Crystal, Space group, Case, Method, "Shortest N–Se separation, defect charge +1 [Å]", "Shortest N–Se separation, defect charge 0 [Å]", "Shortest N–Zn separation, defect charge -1 [Å]"
MgZn3Se4, P-43m, "nitrogen interstitial (N_{i}), an ordered alloy", r2SCAN, 1.75, 1.84, 1.93